Simulation summary

tetragonal PdO (P42/mmc) was studied in optB88-vdW//rev-vdW-DF2 (remark: not checked against measurements; counts from a falsely ferromagnetic state of an element), where its Gf at 200 °C vs. solid Pd and O2 gas at 1 bar (harmonic) equals -0.375 eV/atom, its Gf at 300 °C vs. solid Pd and O2 gas at 1 bar (harmonic) equals -0.326 eV/atom and its Gf at 400 °C vs. solid Pd and O2 gas at 1 bar (harmonic) equals -0.278 eV/atom.
Within DD-PBE0, nitrogen substituting for oxygen in amorphous indium gallium zinc oxide (In:Ga:Zn = 2:3:1) (mean across sites, EF at CBM, reservoirs ½N2 and ½O2) (remark: a learned potential made the glass; not checked against measurements, and a related check on crystals missed) is found to have an energy of formation for charge state +1 of 6.10 eV and an energy of formation for charge state -1 of 3.16 eV.
Within r2SCAN+rVV10, pseudomorphic Al on Rh(110) (remark: this method missed its lab check on wetting; the slab's magnetism may be an artefact) is found to have a film growth energy per atom for ML 1 with unstrained bulk metal as the reference (negative sign = wetting) of -2.17 eV, an energy change per atom on transferring metal from its unstrained bulk to monolayer 2 of -0.16 eV, an energy change per atom on transferring metal from its unstrained bulk to monolayer 3 of -0.24 eV, a γ(1 ML/substrate) − γ(bare substrate), with μ_metal = E_bulk of -3.43 J/m^2, an average energy per atom to desorb the whole first monolayer as free atoms of 5.91 eV and an energy per atom for the first ML to go subsurface, under the outermost substrate layer of 0.22 eV.
The reaction O(surface) + 2 HBr(g) → 2 Br(surface) + H2O(g) on initially bare α-Al2O3(0001), after replacing 0.7 O per nm² by 2 Br each (1.37 nm² cell) was studied in rev-vdW-DF2//r2SCAN+rVV10 (remark: not checked against measurements), where its mean ΔE_rxn from zero up to this coverage equals -1.67 eV.
Within r2SCAN ΔSCF, a Zn atom (neighbours O at 1.94, 1.95 and 1.96 Å; H at 1.78 Å; nearest metal Zn at 3.12 Å; 1.78 Å from the defect) at an O vacancy holding two H (charge 0; as two H on metals; the missing O was bonded to 4 In; nearest metals In at 2.3 Å, In at 2.6 Å, In at 2.6 Å, In at 2.8 Å and Zn at 3.0 Å) in amorphous In-Zn oxide (In:Zn = 1:2) (remark: not checked against measurements; a learned potential made the glass) is found to have a Zn 2p core-level binding energy shift relative to the Zn average in the defect-free film of 0.11 eV.
Within r2SCAN ΔSCF on r2SCAN+rVV10 geometries, a C atom (in C9H24HfN3; bonded to 2 H, N and C; one of 3 alike) of the adsorbed product of the step N-H* + Hf(NEtMe)4 → N-Hf(NEtMe)3* + HNEtMe on β-Si3N4(0001) with 6.0 NH2 and 6.0 NH per nm² (coverage 0.67 per nm²) (remark: not checked against measurements; the product may have lower forms) is found to have a XPS chemical shift of C 1s vs. C bonded to 2 H, N and C in Hf(NEtMe)4(g) of -1.39 eV, an initial-state part of the C 1s shift (relative to C bonded to 2 H, N and C in gaseous Hf(NEtMe)4) of -0.55 eV and a final-state (screening) part of the C 1s shift (relative to C bonded to 2 H, N and C in gaseous Hf(NEtMe)4) of -0.84 eV.
Within transition-state theory on HSE06-D3(BJ)//r2SCAN+rVV10, the reaction C3H9OSi* + H2O → C3H10OSi + OH* at a full inhibitor layer of (dimethylamino)trimethylsilane (bound by SiMe3(NMe2) + H* → SiC3H9* + C2H7N; 3.9 per nm²) on a-Ta2O5 with a surface OH coverage of 4.7 per nm² (1.27 nm² supercell, gas pressure 10 Pa) (remark: r2SCAN+rVV10 missed its lab check on layers' densities and losses; one patch of a glass that a learned potential made; the slab has a lower form) is found to have an activation energy for reaction out of the adsorbed state from the Arrhenius equation at 250 °C of 0.82 eV, a log10 of the rate constant from the adsorbed state in s⁻¹ at 250 °C of 5.4, a lg(k_rev/s⁻¹), T = 250 °C of 8.5, a kB T² d ln k_des/dT for the gaseous product at 250 °C of 0.91 eV, a log10 k_des (k_des in s⁻¹) for the gaseous product at 250 °C of 10.8 and a decadic logarithm of the reaction probability per incident molecule at 250 °C of -5.7.
Within PW6B95-D3(BJ)//ωB97X-D3(BJ), a gas-phase ligand-exchange intermediate (reactants MoF5 + Al(CH3)3, products Mo(CH3)F4 + Al(CH3)2F) (doublet, with both the old and the new bonds, off the path) (remark: not checked against measurements) is found to have a H(298 K) − ΣH(free reactants, 298 K) of -144.9 kJ/mol.
Within PBEsol on r2SCAN+rVV10 geometries, CaTiO3 (perovskite, 8 f.u. cell, 1 Ta in place of Ti, 1 N in place of O) (zero-stress geometry in P1, lowest-energy atomic arrangement found, axes chosen so that apc ≤ bpc ≤ cpc) (remark: not checked against measurements) is found to have an average calcium Born charge along a of 2.43 e, an average Z*bb(Ca) of 2.46 e, an average Born effective charge of Ca along the c axis of 2.43 e, an average titanium Born charge along a of 6.82 e, an average Z*bb(Ti) of 6.80 e and an average Born effective charge of Ti along the c axis of 6.95 e.
Within r2SCAN, V_O defect in the interface region of a-SiO2 on a-InGaZnO4, interface model 2 (3.2 Å into the amorphous InGaZnO4 from interface 1, total charge +2, reaction: H in the O vacancy + H on a nearby anion → the vacancy + H2) (remark: one path at one site in one model; not checked against measurements) is found to have a ΔE‡ (forward) of 1.99 eV.
Within r2SCAN, Cl substituting for Ni at the coincidence interface of NiAl(110) with Ta-terminated WC-type TaN(0001) (1 solute per 1.51 nm², 13:20 surface unit cell match, twist angle 16.1°, TaN strain 1.5% and -0.6%) (remark: not checked against measurements; an idealized interface, with no sites tried inside the TaN; the host has moments that may be an artifact; the conductor would break within itself first) is found to have a surface segregation energy from a substitutional site in bulk NiAl to the TaN fracture surface (negative if favorable) of -6.45 eV.
an interstitial O2 molecule in amorphous In-Ga-Zn oxide (In:Ga:Zn = 1:3:6) (at a site beside a void where it rests at charge 0 as a triplet O2 molecule, with O bonded to no metal, and O bonded to no metal) was studied in DD-PBE0 (remark: a learned potential made the glass; not checked against measurements, and a related check on crystals missed; one site in one model), where its transition level ε(0/2−) measured down from the CBM equals 0.94 eV, its transition level ε(0/1−) measured down from the CBM equals 0.84 eV and its transition level ε(1−/2−) measured down from the CBM equals 1.04 eV.
interstitial O in amorphous In-Zn oxide (In:Zn = 5:1) (at a site where it rests at charge 0 as a peroxide ion, with O bonded to Zn at 1.95 Å, In at 2.36 Å, and O bonded to Zn at 2.12 Å, In at 2.15 Å) was studied in r2SCAN (remark: a learned potential made the glass; not checked against measurements, and a related check on crystals missed; a single hole may be bound too weakly; one site in one model), where its effective correlation energy U_eff equals -0.47 eV.
Within r2SCAN + Boltzmann transport with a constant relaxation time, HfRuGe (P-62m) (geometry optimized at the r²SCAN level) (remark: this method missed its lab check on Hall coefficients for a constant mean free path; a component's sign depends on the scattering that is assumed; so anisotropic that a polycrystal's value can lie far from the mean) is found to have a normal Hall coefficient at 295 K (low field along a, negative for n-type conduction) of 0.582 ×10⁻¹⁰ m³/C, an ordinary part of the weak-field Hall coefficient at 295 K for H//c (RH < 0 if electron-like) of -14.8 ×10⁻¹⁰ m³/C and an ordinary Hall effect (OHE) coefficient averaged over orientations at 295 K (weak field, negative for electrons) of -4.53 ×10⁻¹⁰ m³/C.
An O atom (bonded to 3 In and 1 Ga at 1.89 to 2.20 Å) in In-Ga-Zn oxide (amorphous, 3:1:1 metal atomic ratio) (defect-free quenched configuration #1) was studied in r2SCAN (remark: such values missed their lab check; a learned potential made the glass), where its ¹⁷O QCC (C_Q) equals -2.40 MHz and its asymmetry parameter of the nuclear quadrupole interaction equals 0.33.
Within r2SCAN+rVV10, In-doped layered hexagonal Al0.67Sc0.33N (8.33% of cation sites, layers held flat) (no applied stress, one SQS realization with cell contents Al28Sc16In4N48) is found to have an effective coordination of Al atoms of 4.5, an average bond length lav of Al of 1.979 Å, an effective coordination of Sc atoms of 4.8, an average bond length lav of Sc of 2.119 Å, an effective coordination of In atoms of 4.8 and an average bond length lav of In of 2.173 Å.
Within HSE06 on r2SCAN+rVV10 geometries, B:HfO2 in the non-polar Pbcn phase, with B on 6.25% of cation sites and compensating V_O on 1.56% of O sites (no applied stress, one SQS realization with cell contents Hf30B2O63) (remark: not checked against measurements) is found to have an energy of the highest filled state with respect to the polar Pca2_1 phase's, with the anions as the alignment reference of -0.16 eV and a CBM relative to the polar Pca21 phase's CBM, anion-aligned of -0.11 eV.
Within RPBE//rev-vdW-DF2, the carbon-depositing step CH3C(C)CH* → CH3CCH* + C* on mixed aluminum/nickel-terminated NiAl(110) (remark: not checked against measurements) is found to have a reaction energy E_rxn, non-interacting separate adsorbates of 0.11 eV.
Within detailed balance with unit sticking on r2SCAN+rVV10//rev-vdW-DF2, cyclo[CH2CH2CH2CH2CHCH] adsorbed on Si/Ti-terminated C54-TiSi2(131) (axes a < b < c) (remark: the same calculation in rev-vdW-DF2 missed its lab check on binding energies) is found to have a log10 of the desorption rate constant in s⁻¹ at 200 °C of 4.9, a log10 of the desorption rate constant in s⁻¹ at 300 °C of 7.1 and a log10 of the desorption rate constant in s⁻¹ at 400 °C of 8.7.
Within r2SCAN, As replacing Sb in aluminum antimonide (AlSb) (zero net charge) is found to have an As displacement from the ideal lattice site of 0.00 Å.
Within r2SCAN+rVV10, a shorted parallel-plate capacitor made of (0001)-oriented WZ Al0.67Sc0.33N and (111)-oriented, nitrogen-terminated HfN electrodes (8 cation monolayers, alloy ordered with zigzag chains of the minor cation, misfit taken up by straining the rocksalt HfN, atomically abrupt interfaces, no domain walls, numbering starts at the interface with negative polarization charge) (remark: not checked against measurements; an electrode reconstructed) is found to have an out-of-plane polar cation–anion displacement δz in cation plane 7 of 0.46 Å and an out-of-plane polar cation–anion displacement δz in cation plane 8 of 0.47 Å.
gaseous TaHCl3⁻ (triplet, anion of: trichlorohydridotantalum) was studied in r2SCAN-D4//ωB97X-D3(BJ) (remark: the singlet is spin-contaminated, so the true gap is probably about twice this), where its singlet–triplet electronic energy gap (ES − ET) equals 0.31 eV.
Within ωB97M-V/SMD//B3LYP-D4, the intermediate in the aqueous oxidation of the Si-Ge bond of SiHF2-GeH3 (a cluster model of SiGe) by H2O2 (3 further explicit waters, etchant at 1 mol/L, multistep oxidation; at this point: adduct) is found to have a bond order (Wiberg) of the Si–Ge linkage to the departing fragment of 0.87, an IAO-derived charge of the silicon center of 1.35 e, an IAO charge on the leaving Ge of 0.12 e and a Wiberg bond order of the new Si–O bond of 0.48.
Within scalar-relativistic PBE0, a pair of neutral S and Ir atoms in vacuum (lowest-energy state found, zero impact parameter, as a function of c.m. collision energy) (remark: not checked against measurements) is found to have a minimum internuclear distance at a collision energy of 300 eV of 0.823 Å, a minimum internuclear distance at a collision energy of 1000 eV of 0.589 Å and a minimum internuclear distance at a collision energy of 3000 eV of 0.4158 Å.